DFT results

| compound | space group | system | method | frequency below which heat is carried (50%) [cm-1] | frequency below which heat is carried (90%) [cm-1] |
|---|---|---|---|---|---|
| Ga₂NiSe₄ | No. 164 | T = 300 K | r2SCAN+rVV10 | 58 | 104 |
| Fe₂K₃O₄ | No. 43 | T = 300 K | r2SCAN+U | 58 | 155 |